one-shot HSE06 on r²SCAN+rVV10 orbitals and geometries run on t-HfO2 (110) slab in vacuum (P42/nmc, 4 cation layers), reference cell for hkl: 3.6 × 3.6 × 5.2 Å, adsorbate loading per face: 2 H2O per 26 Å² (remark: the same calculation in r2SCAN+rVV10 missed its lab check; the bare film was held to its symmetry) finished: energy change from the bare film (per H2O taken up, negative if favorable) = -1.816 eV
r²SCAN on r²SCAN+rVV10 geometries run on slab model of the orthorhombic Pca21 Hf0.5Zr0.5O2 (001) surface (free-standing, 2 cation layers), polar axis c, Hf and Zr in alternate planes, 1×2 cell, with 1 × (O²⁻ added on the positive face and O²⁻ taken off on the negative face) per 53 Å² cell, faces named by its polarization as cut (remark: not checked against measurements; the film left that phase as it relaxed, and what it became depends on the search; rough, as the bare film leaves this phase) finished: energy change from the bare film (per pair of charges put on the faces, negative if favorable) = -1.006 eV
one-shot HSE06 on r²SCAN+rVV10 orbitals and geometries run on slab model of the orthorhombic Pca21 ZrO2 (001) surface (free-standing, 4 cation layers), polarization along c, 1 F⁻ adsorbed on the positive surface and 1 O replaced by F on the negative surface per 27 Å² cell (remark: not checked against measurements; rough, as the bare film leaves this phase) finished: energy change from the bare film (per pair of charges put on the faces, taking up HF and giving off H2O, negative if favorable) = -1.286 eV